Task: estimate the DFT-r2SCAN result for an In atom (neighbours O at 2.03, 2.12 and 2.17 Å; H at 1.71 Å; nearest metal Zn at 3.03 Å; 1.71 Å from the defect) at an O vacancy holding two H (charge 0; as two H on metals; the missing O was bonded to 2 In and 1 Zn; nearest metals In at 2.1 Å, In at 2.5 Å, Zn at 2.5 Å, Zn at 2.6 Å and Zn at 3.7 Å) in low-density non-crystalline InGaZnO₄ (mass density 4.75 g/cm³) (remark: not checked against measurements; a learned potential made the glass; with the core hole its sign may differ).
Answer: In 1s binding energy shift in the initial-state approximation, relative to the In mean in the pristine film 0.29 eV and initial-state contribution to the In 1s binding energy shift, referenced to the same atom with no defect present -0.03 eV

Q: What does r2SCAN+rVV10 give for F2 adsorbed on amorphous SiO2 with 4.1 OH per nm² (coverage 0.69 per nm², intact) (remark: one small patch, and a learned potential made the glass; the surface is metastable, as it has a lower form; at best metastable, as a reacted form is lower in r2SCAN+rVV10)?
A: The net charge of the adsorbed species by Bader partitioning is -0.22 e and the vacuum level shift upon adsorption is 0.20 eV.